Computed values

BEEF-vdW predicts that Zr3SnH in Pm-3m has a volume per atom of 18 Å3/atom.
rev-vdW-DF2 predicts that Lu2AgSn in Fm-3m has a volume per atom of 24 Å3/atom.
DFT-LDA predicts that PbZnS2 in R-3m has a volume per atom of 20 Å3/atom.
r2SCAN meta-GGA predicts that LaTiBiO6 in P312 has a volume per atom of 14 Å3/atom.
DFT (PBEsol) predicts that MgCdZn2Te4 in P-4m2 has a volume per atom of 31 Å3/atom.
PET-OMAD-S (machine-learned potential) predicts that digallium pentatelluride in I4/m has a volume per atom of 30 Å3/atom.
DFT-LDA predicts that CaCu2SiSe4 in I-42m has a volume per atom of 22 Å3/atom.
HSE06 hybrid DFT predicts that BaMgTe2 in P4/mmm has a volume per atom of 36 Å3/atom.